First-principles data

Task: estimate the HSEsol result for hexagonal tungsten silicide.
Answer: calculated E_g^dir 1.197 eV

Q: What does PBE+D3(BJ) give for a 2D sheet of Bi3AsSe6 (Cm) (2 layers thick)?
A: The cleaving energy is 0.40 J m⁻².